At the r²SCAN-D4/SMD//B3LYP-D4 with no outer waters level, the aqueous conversion of [Cu(H2PO4)(H2O)3] (roughly tetrahedral, singlet, ligand bound by 1 phosphoryl O, protonated at phosphoryl O ×2) to [Cu(H2PO4)(H2O)2] (T-shaped, singlet, ligand bound by 1 phosphoryl O, protonated at phosphoryl O ×2) (balanced by liquid water; ligand, in any protonation state: phosphate) (remark: not checked against measurements) shows a standard Gibbs free energy change at 25 °C of -11.2 kJ/mol.

According to ωB97M-V/SMD//B3LYP-D4 with 12 explicit outer waters and a learned potential's vibrations, the formation of trigonal-bipyramidal [SiF$_{5}$]⁻(aq) from octahedral [SiF$_{5}$(H$_{2}$O)]⁻(aq) (both singlets) (reaction balanced with liquid water) (remark: not checked against measurements; unsure by about 10 kJ/mol) has a standard Gibbs free energy change at 25 °C of 53.0 kJ/mol.

At the LC-ωPBE-D3(BJ)/SMD//B3LYP-D4 with no outer waters level, the aqueous conversion of [In(C2H4N4)(OH)(H2O)4]²⁺ (octahedral, singlet, ligand bound by 1 ring N, protonated at ring N) to [In(C2H4N4)(OH)(H2O)5]²⁺ (pentagonal bipyramidal, singlet, ligand bound by 1 ring N, protonated at ring N) (balanced by liquid water; ligand, in any protonation state: 3-amino-1,2,4-triazole) (remark: not checked against measurements) shows a standard Gibbs free energy change at 25 °C of 34.1 kJ/mol.

According to r²SCAN-D4/SMD//B3LYP-D4 with no outer waters, the aqueous conversion of [VOF(OH)2] (tetrahedral, singlet) to [VO2F(H2O)3] (octahedral, singlet) (reaction balanced with liquid water) (remark: not checked against measurements) has a standard Gibbs free energy change at 25 °C of 28.3 kJ/mol.

At the LC-ωPBE-D3(BJ)/SMD//B3LYP-D4 with no outer waters level, the aqueous conversion of [Sr(H2O)9]²⁺ (tricapped trigonal prismatic, singlet) to [Sr(H2O)8]²⁺ (square antiprismatic, singlet) (balanced by liquid water) (remark: not checked against measurements) shows a standard Gibbs free energy change at 25 °C of -4.3 kJ/mol.

At the LC-ωPBE-D3(BJ)/SMD//B3LYP-D4 with no outer waters level, the aqueous conversion of [Ta(HCO3)(OH)4(H2O)] (distorted octahedral, singlet, ligand bound by 1 O, protonated at O) to [Ta(CO3)(OH)3(H2O)2] (pentagonal bipyramidal, singlet, ligand bound by 2 O) (balanced by liquid water; ligand, in any protonation state: carbonate) (remark: not checked against measurements) shows a standard Gibbs free energy change at 25 °C of 8.4 kJ/mol.

At the PBE0-D3(BJ)/SMD//B3LYP-D4 with no outer waters level, the aqueous conversion of [GeCl(H2O)2]⁺ (trigonal pyramidal, singlet) to [GeCl(H2O)4]⁺ (square pyramidal, singlet) (reaction balanced with liquid water) (remark: not checked against measurements) shows a standard Gibbs free energy change at 25 °C of 21.1 kJ/mol.

At the ωB97M-V/SMD//B3LYP-D4 with no outer waters level, the aqueous conversion of [AsO2(HO2)2(OH)]²⁻ (trigonal bipyramidal, singlet, ligand bound by 2 O, protonated at O ×2) to [AsO2(HO2)(O2)]²⁻ (tetrahedral, singlet, ligand bound by 2 O, protonated at O) (balanced by liquid water; ligand, in any protonation state: peroxide) (remark: not checked against measurements) shows a standard Gibbs free energy change at 25 °C of 3.0 kJ/mol.

According to PBE0-D3(BJ)/SMD//B3LYP-D4 with no outer waters, the aqueous conversion of [CuF(OH)(H2O)3] (square pyramidal, doublet) to [CuF(OH)(H2O)4] (octahedral, doublet) (balanced by liquid water) (remark: not checked against measurements) has a standard Gibbs free energy change at 25 °C of 9.3 kJ/mol.

At the r²SCAN-D4/SMD//B3LYP-D4 with no outer waters level, the aqueous conversion of [VO(C6H5O2)(OH)2] (tetrahedral, singlet, ligand bound by 1 phenolic O, protonated at phenolic O) to [VO(C6H5O2)(OH)2(H2O)] (trigonal bipyramidal, singlet, ligand bound by 1 phenolic O, protonated at phenolic O) (balanced by liquid water; ligand, in any protonation state: catecholate) (remark: not checked against measurements) shows a standard Gibbs free energy change at 25 °C of 4.8 kJ/mol.

At the PBE0-D3(BJ)/SMD//B3LYP-D4 with no outer waters level, the aqueous conversion of [BiCl2(H2O)6]⁺ (dodecahedral, singlet) to [BiCl2(H2O)3]⁺ (square pyramidal, singlet) (balanced by liquid water) (remark: not checked against measurements) shows a standard Gibbs free energy change at 25 °C of -8.8 kJ/mol.

At the r²SCAN-D4/SMD//B3LYP-D4 with no outer waters level, the aqueous conversion of [MnF(OH)(H2O)4] (octahedral, sextet) to [MnF(OH)(H2O)2] (tetrahedral, sextet) (reaction balanced with liquid water) (remark: not checked against measurements) shows a standard Gibbs free energy change at 25 °C of 0.1 kJ/mol.